MoSeTe (space group #186), (0001) biaxial strain, ε = -0.5% by PBE+D3(BJ) => calculated smallest direct gap 1.277 eV
3C-germanium carbide, (001) biaxial strain, ε = -2% by HSE06@PBE => calculated E_gap 2.2 eV
Co₂OTe (space group #156) by PBEsol => a-axis lattice constant 3.419 Å, c-axis length 5.798 Å, ρ_calc 7.398 g/cc, average nearest-neighbour interatomic distance 2.007 Å
BiSbSnTe₄ (space group #119) by WC => calculated E_gap 0.0 eV
cobalt ruthenium silicide Co₂RuSi₆ (space group #71) by r2SCAN => density of states within about 0.2 eV of the Fermi energy 0.429 states/eV per atom
Fe-Co compound FeCo₇ (space group #123), uniaxially strained by -1.5% along [100] by PBEsol => density of states within about 0.2 eV of the Fermi energy 1.116 states/eV per atom, spin polarization ratio near the Fermi energy -64.05 %, highest spin moment of any atom 2.529 Bohr magnetons, E(ε) − E(0) 1.216 meV/atom, uniaxial stress (+ tensile, − compressive) -2.277 GPa
BaHfO₆SrTi (space group #8), uniaxially strained by +1% along [001] by PET-MAD-S 1.6 (machine-learned potential) => average volume per atom 13 Å³ per atom
PbSSe₂TeZn₃ (space group #6) by PBE => ΔHf -0.5 eV atom⁻¹
cobalt iridium chloride CoIrCl₆, nanosheet by PBE => calculated smallest direct gap 0.999 eV
lithium silver arsenide Li₂AgAs (space group #63) by PBE => average volume per atom 18 Å³ per atom
lead hafnium tin oxide Pb₂HfSnO₆ (space group #25) by PBEsol => average volume per atom 14 Å³ per atom
niobium molybdenum oxide Nb₃MoO₆ (space group #146) by PBEsol => density of states within about 0.2 eV of the Fermi energy 0.657 states/eV per atom